Calculated properties

Formula; Symmetry; Case; Method; Remark; Workfunction [eV]
trigonal Ba₂YS₃; P-3m1; (10-10) surface, 14.4 Å thick; DFT-LDA; -; 2.07
tetragonal PdZn₈; I4/mmm; (110) surface, 11.5 Å thick; HSE; -; 4.27
ordered PtS₀.₇₅Se₁.₂₅; -; bismuth substitutional on platinum (site 4 of 4) in a sheet, Bi doping level: 12.5%; HSE; doubtful: a missing or small moment may come from starting with too little spin, or none; 5.14
monoclinic Sc₂Pd₂Ge; C2/c; (100) surface, 8.5 Å thick; r²SCAN; -; 3.18
NbMnRuIr; F-43m; (110) surface, 6.5 Å film; vdW-DF; -; 4.30
1T-TiSSe; -; isolated sheet, 2 monolayers; r2SCAN+D3(BJ); -; 5.57
monoclinic CsVS₂; C2/c; (100) surface, 10.2 Å thick; MS1; -; 3.01
monoclinic NbMoS₂Se₂; Cm; isolated sheet, 2 monolayers; rev-vdW-DF2; doubtful; 5.74